DFT results

scalar-relativistic Hartree-Fock run on an isolated pair of neutral Zn and Ga atoms, lowest electronic state found, relative to the separate atoms (remark: not checked against measurements) finished: E_int at R = 0.25 Å = 9565.1 eV, E_int at R = 0.3 Å = 6270.6 eV, E_int at R = 0.35 Å = 4201.0 eV, E_int at R = 0.4 Å = 2835.5 eV, E_int at R = 0.45 Å = 1984.7 eV, E_int at R = 0.5 Å = 1441.3 eV
ωB97X-D3(BJ) run on the reactant complex of the gas-phase protolysis WCl5 + CH3CH(CH3)OH → W(CH3CH(CH3)O)Cl4 + HCl, doublet finished: W–Cl distance (bond broken in the reaction) = 2.33 Å, Mayer bond order of the reaction's scissile W–Cl bond = 1.01, H–O distance (bond broken in the reaction) = 0.97 Å, Mayer bond order of the reaction's scissile H–O bond = 0.91, distance between the W and O atoms that become bonded in the reaction = 2.17 Å, W-O Mayer bond order (bond formed by the reaction) = 0.41
B3LYP-D4/C-PCM run on transition state in the aqueous cleavage of the Sn-O bond of Sn(OH)2F-OSn(OH)3 (a cluster model of SnO2) by water, 3 further explicit waters, in pure water, hydrolysis; at this point: Sn-O breaks finished: r(Sn–O_leaving) = 3.129 Å, modulus of the imaginary frequency ωi = 62 1/cm
r2SCAN on r2SCAN+rVV10 geometries run on clean m-HfO2(-111), C atom (in C4F5; bonded to 2 C) of reacted hexafluorobutadiene (split into C4F5 (on Hf and O) and F (on Hf)), coverage 0.76 per nm² (remark: other products may be lower) finished: Q_Bader of C (ground state) = 0.05 e, net Bader charge of the core-ionized carbon atom, core-hole charge included = -1.32 e, screening electrons gained by the adsorbate with the core hole (Bader count, which overstates charge transfer) = 0.19
DFT-r2SCAN run on InGaZnO4 (amorphous, low density, 5.24 g/cm³), Ga atom (bonded to 4 O; 2.64 Å from the defect) at interstitial H (charge +1; as a hydroxyl; nearest metals Ga at 2.4 Å, Ga at 2.5 Å, Ga at 2.5 Å, Ga at 2.6 Å and Zn at 2.8 Å) (remark: not checked against measurements; a learned potential made the glass; without the cell's charged background, about 0.2 eV higher per unit of positive charge; with the core hole its sign may differ) finished: initial-state chemical shift of the Ga 1s binding energy from its mean in the defect-free film = 0.13 eV, ΔEB(Ga 1s, initial state) with respect to the same site in the defect-free cell = 0.21 eV
transition-state theory on r2SCAN+rVV10 (no better than guessing on published processes) run on adsorbate-free TiN(100) paired with non-crystalline SiO2 bearing 4.1 OH per square nanometre, initial uptake of bis(ethylbenzene)molybdenum after the inhibitor butanal (100 Pa; a full layer wherever it stays), precursor at 10 Pa (remark: this method missed its lab check on sticking probabilities; first steps on ideal surfaces, not a film's selectivity; one patch of a glass that a learned potential made; the limits are for a further step that takes 1 s or no time; the slab has a lower form; this approach missed its lab check on selectivity; uptake on SiO2 is rough; uptake on TiN(100) is rough) finished: lower bound on log₁₀(r_TiN(100)/r_SiO2) at 150 °C = -47.8, lower bound on log₁₀(r_TiN(100)/r_SiO2) at 250 °C = -38.6, lower bound on log₁₀(r_TiN(100)/r_SiO2) at 350 °C = -32.4, upper limit of lg(R_TiN(100)/R_SiO2) at T = 150 °C = -46.3, upper limit of lg(R_TiN(100)/R_SiO2) at T = 250 °C = -34.8, upper limit of lg(R_TiN(100)/R_SiO2) at T = 350 °C = -27.0
r2SCAN on HSE06 geometries run on wurtzite GaN (P63mc), Cu on Ga's site, charge -1, spin 1/2, about Cs symmetry, nucleus: N with 3 Ga at 1.90 to 1.91 Å and 1 Cu at 2.05 Å, 2.05 Å from the atom with the most spin (remark: in a test radical the isotropic part was over 25% off the all-electron value) finished: a_iso(¹⁴N) = 4.33 MHz, dipolar hyperfine coupling T of ¹⁴N (A∥ = A_iso + 2T) = 2.23 MHz
CCSD(T)//ωB97X-D3(BJ) run on the gas-phase dissociative ionization e⁻ + AlH(OH) → AlH + OH⁺ + 2 e⁻ (remark: not checked against measurements) finished: thermodynamic threshold energy at 0 K = 16.94 eV
optB88-vdW//r2SCAN+rVV10 run on clean Ru(0001), reaction C5H7O2* + H2O → Hacac + OH* at a full inhibitor layer of acetylacetone (enol) (bound by Hacac → C5H7O2* + ½ H2; 2.5 per nm²), 1.57 nm² cell (remark: r2SCAN+rVV10 missed its lab check on layers' densities and losses) finished: final-state energy with products adsorbed, relative to reactants at infinite separation = -0.32 eV, overall energy change of reaction from isolated reactants to isolated products = 0.81 eV, E_des of the gaseous product = 1.13 eV
DFT-HSE06 run on alpha-Al2O3, fluorine–fluorine defect pair (FO–FO), in its lowest form at each charge (remark: the pair may not be bound; not checked against measurements) finished: Ω_rel for q = +2 with EF at the valence-band maximum = 4.3 Å3, Ω_rel for q = +2 with EF at the conduction-band minimum = 20.7 Å3, gradient of formation energy against tensile biaxial strain, (001) plane, charge +2, p-type limit (EF at VBM) = 67 meV/%, lowest slope of formation energy vs. tensile strain among defect orientations, uniaxial stress along [100], charge +2, Fermi level at the valence band maximum = 11 meV/%, max ∂E_form/∂ε for [100] uniaxial stress, tension positive, maximum taken over orientations, charge state q = +2, εF = VBM = 47 meV/%
HSE06 ΔSCF run on Al2O3/GaN(0001), O atom (bonded to 3 Al at 1.77 to 1.84 Å; 1.1 Å into the amorphous Al2O3 from the interface at the N face (000-1) of GaN) in a stack (remark: atoms' shifts narrowly missed their lab check; one small model of the interface; the glass has partly ordered) finished: O 1s core-level shift with respect to the mean binding energy in the a-Al2O3 interior = 0.21 eV
optB88-vdW//r2SCAN+rVV10 run on amorphous Si3N4 film surface with NH2 and NH site densities of 4.3 and 4.3 nm⁻², respectively, reaction [C4H10N]H* + Hf(NMe2)4 → [C4H10N]Hf(NMe2)3* + HNMe2 (Hf(NMe2)4 = tetrakis(dimethylamido)hafnium) at a full inhibitor layer of butylamine (bound by BuNH2 → C4H11N*; 1.7 per nm²), 1.16 nm² cell (remark: not checked against measurements; an unconfirmed saddle; its edge-sharing tetrahedra may be unusually reactive; one patch of a glass that a learned potential made; other bonds change too; the slab has a lower form) finished: TS energy relative to separated reactants = -0.57 eV, activation barrier relative to the adsorbed state = 0.83 eV
PBEsol ΔSCF on r2SCAN geometries run on BN (F-43m), C on B's site, charge +1, atom: C with 4 N at 1.51 Å, part of the defect (remark: such values missed their lab check) finished: C 1s BE shift referenced to the carbon-on-nitrogen defect with charge -1 = 9.39 eV
RPBE//rev-vdW-DF2 run on dissociation of adsorbed C2H6 into adsorbed C2H5 and an adsorbed H atom on Si-terminated MnP-type RhSi(011) (axes b < a < c) (remark: not checked against measurements) finished: reaction energy for separately adsorbed reactants and products = -0.16 eV
ωB97M-V//ωB97X-D3(BJ) run on the gas-phase dissociation SnMe2F2⁺ → SnMeF2⁺ + CH3 (remark: not checked against measurements) finished: ΔE of dissociation at 0 K = 1.14 eV
CCSD(T)//ωB97X-D3(BJ) run on gas-phase electron-impact dissociative ionization MoI3 + e⁻ → I⁺ + MoI2 + 2e⁻ (remark: not checked against measurements; includes a large, rough spin-orbit shift) finished: thermodynamic threshold energy at 0 K = 12.82 eV
scalar-relativistic r2SCAN run on pair of neutral In and Bi atoms in vacuum, lowest electronic state found, relative to the separate atoms (remark: not checked against measurements; lacks spin-orbit coupling, which matters here) finished: E_int at R = 1.2 Å = 146.4 eV, E_int at R = 1.3 Å = 94.55 eV, E_int at R = 1.4 Å = 61.44 eV, E_int at R = 1.5 Å = 40.06 eV, E_int at R = 1.6 Å = 26.09 eV, E_int at R = 1.8 Å = 10.72 eV
transition-state theory on RPBE//r2SCAN+rVV10 run on H-covered Si(001)-2×1 with unrebonded SB steps, reaction GeH2(g) + H* → GeH3* (insertion in a surface bond) at a surface Si atom at a step's edge, 4.73 nm² cell (remark: not checked against measurements) finished: log10 of the gas-surface reaction rate in s⁻¹ per free site at a reactant gas pressure of 1 Torr and 400 °C = 1.2, log10 of the gas-surface reaction rate in s⁻¹ per free site at a reactant gas pressure of 1 Torr and 600 °C = 1.4, log10 of the gas-surface reaction rate in s⁻¹ per free site at a reactant gas pressure of 1 Torr and 800 °C = 1.7, log10 of the gas-surface reaction rate in s⁻¹ per free site at a reactant gas pressure of 1 Torr and 1000 °C = 1.8, lg(k/s⁻¹), adsorbed state → TS, at 400 °C = 10.1
HSE06 (relaxed in HSE06) run on +2 charge state of a peroxide created by self-trapping of holes in a-In-Ga-O (In-to-Ga ratio of 2 to 1), on atoms within a few Å of an O site at the top of the valence band, originally bonded to In at 2.06 Å, In at 2.10 Å, In at 2.28 Å (remark: a learned potential made the glass; not checked against measurements, and a related check on crystals missed; one site in one model) finished: effective U parameter (correlation energy) = -0.47 eV
HSE06 (partly with r2SCAN force constants) + T-matrix and Boltzmann transport run on cubic InAs (F-43m, No. 216), hydrogen interstitial (H_i), charge +1, no free-carrier scattering, 1e20 defects/cm³ (remark: the same calculation in r2SCAN missed its lab check on dopants that give free carriers; the defect's scattering is probably a little low; rough, as an atom is too loosely held to be harmonic) finished: κph at 300 K for a 20 nm phonon-boundary scattering length = 2.79 W/m·K, κph at 300 K for a 100 nm phonon-boundary scattering length = 5.31 W/m·K, κph at 300 K for a 1000 nm phonon-boundary scattering length = 8.99 W/m·K
r2SCAN+rVV10 run on AsH2(tBu) adsorbed on bare Cu(111), coverage 1.14 per nm², intact finished: shortest As(adsorbate)-Cu(surface) bond length = 2.35 Å
DFT-r2SCAN run on wurtzite AlN with Mg on 8.33% of the cation sites and Hf on 8.33% of the cation sites, (0001) film at +2% biaxial strain, one quasi-random Al40Mg4Hf4N48 cell, single domain (remark: the same calculation in r2SCAN+rVV10 missed its lab check) finished: clamped-film piezoelectric coefficient d33,f along the film normal = 9.53 pm/V
PBEsol + defect scattering theory run on tetragonal WSi2 (I4/mmm, No. 139), H substituting for W in an off-center position (remark: not checked against measurements; only the initial slope, as a whole at.% may add far less; spin-orbit coupling would change it) finished: average residual resistivity per at.% over crystal directions, dilute limit = 63.7 μΩ cm per at.%
DD-r2SCAN run on m-ZrO2, oxygen–silicon defect pair (O_i–Si_Zr), in its lowest form at each charge (remark: the supercell may bias an open shell's anisotropy; not checked against measurements) finished: gradient of formation energy against tensile biaxial strain, (001) plane, charge +1, p-type limit (EF at VBM) = 158 meV/%, ∂E_form/∂ε for [100] uniaxial loading with free lateral relaxation, tensile strain positive, charge +1, Fermi energy at the VBM = 68 meV/%